crystal, system, functional, remark, ΔE_diss(0 K) [eV]
gas-phase dissociation StBu⁺ (rearranged) → (CH3)2CS⁺ + CH3, parent molecule: tert-butanethiyl radical, ωB97M-V//ωB97X-D3(BJ), not checked against measurements, 3.52
formation of the O⁺ fragment ion from gaseous MoO2(OH)⁺ by neutral loss of MoO(OH), -, ωB97M-V//ωB97X-D3(BJ), not checked against measurements, 10.89
gas-phase dissociation OsMe2⁻ → OsMe + CH3⁻, -, ωB97M-V//ωB97X-D3(BJ), not checked against measurements, 3.78
gas-phase dissociation PtMe3(OH)⁻ (in loosely held pieces) → PtMe3⁻ + OH, -, ωB97M-V//ωB97X-D3(BJ), not checked against measurements, 2.93
formation of the F⁺ fragment ion from gaseous CF3NF2⁺ by neutral loss of NF2CF2, parent molecule: pentafluoromethylamine, ωB97M-V//ωB97X-D3(BJ), not checked against measurements, 11.61
the gas-phase dissociation Si(CF3)Cl2⁻ → SiCl2 + CF3⁻, -, ωB97M-V//ωB97X-D3(BJ), not checked against measurements, 2.94
formation of the I⁺ fragment ion from gaseous SiCl3I⁺ by neutral loss of SiCl3, -, ωB97M-V//ωB97X-D3(BJ), not checked against measurements, 3.69
gas-phase dissociation V(O)Me⁺ → VMe + O⁺, -, ωB97M-V//ωB97X-D3(BJ), not checked against measurements, 12.23